First-principles data

trigonal Mg2Hg2SSe3 (P3m1) by DFT (PBEsol) (remark: doubtful: the gap is so narrow that the bands may be crossed or inverted) → calculated band gap 0.1 eV